Simulation summary

According to r²SCAN, Sr4Pt in P2/m has a Debye temperature derived from elastic moduli of 130.8 K.

At the GGA-PBEsol level, BaAuGe2 in R-3m shows a Debye temperature derived from elastic moduli of 200.3 K.

According to GGA-PBEsol, Zr2MoRh in Fm-3m has a Debye temperature derived from elastic moduli of 365.8 K.

According to GGA-PBEsol, rhombohedral La2NiZn in R3m, no. 160 has a Debye temperature derived from elastic moduli of 154.2 K.

At the GGA-PBEsol level, K2TlAsI6 in R3 shows a Debye temperature derived from elastic moduli of 99.31 K.

At the GGA-PBEsol level, rhombohedral NaHfS2 in R-3m, no. 166 shows a Debye temperature derived from elastic moduli of 329.4 K.

According to GGA-PBEsol, CsZnInBr6 in P312 has a Debye temperature derived from elastic moduli of 123.0 K.

At the r2SCAN+D3(BJ) level, monoclinic Sr4AgAs in P2/m, no. 10 shows a Debye temperature derived from elastic moduli of 143.5 K.

At the r²SCAN level, orthorhombic Ta3Al5 in Cmmm, no. 65 shows a Debye temperature derived from elastic moduli of 399.1 K.

At the GGA-PBEsol level, Sr2N2H in C2/c shows a Debye temperature derived from elastic moduli of 299.4 K.

At the r²SCAN level, KSeO2Br in P21/m shows a Debye temperature derived from elastic moduli of 126.0 K.

At the GGA-PBEsol level, LiCaSb in P4/nmm shows a Debye temperature derived from elastic moduli of 308.3 K.

At the GGA-PBEsol level, Cs2Pb2O3 in R-3m shows a Debye temperature derived from elastic moduli of 164.6 K.

According to GGA-PBEsol, trigonal BeZn5Se6 in P3m1, no. 156 has a Debye temperature derived from elastic moduli of 287.4 K.

According to GGA-PBEsol, monoclinic Ba4AsSbBr2 in P2/m, no. 10 has a Debye temperature derived from elastic moduli of 167.5 K.

According to HSE06, tetragonal HfTiNbGa in P4mm, no. 99 has a Debye temperature derived from elastic moduli of 264.9 K.

At the GGA-PBEsol level, BaPtZn in P-6m2 shows a Debye temperature derived from elastic moduli of 173.5 K.

According to LDA, SnPbGe3Si3 in Pm has a Debye temperature derived from elastic moduli of 330.5 K.

According to HSE06, rhombohedral Rb4NaH5 in R-3m, no. 166 has a Debye temperature derived from elastic moduli of 180.7 K.

According to HSE06, WNi2 in P6/mmm has a Debye temperature derived from elastic moduli of 396.0 K.

At the SOGGA level, NaCa2AsO in P4/mmm shows a Debye temperature derived from elastic moduli of 469.2 K.

At the GGA-PBEsol level, tetragonal NiCu2Pt in P4/mmm, no. 123 shows a Debye temperature derived from elastic moduli of 335.9 K.

At the HISS level, Cu4TiTe4 in I-42m shows a Debye temperature derived from elastic moduli of 235.6 K.

According to r²SCAN, BaSb2B2O7 in R32 has a Debye temperature derived from elastic moduli of 367.5 K.